DFT results

* La2SbTe3 (P4/nmm, tetragonal): DFT (PBEsol) volume 30.4 Å³ per atom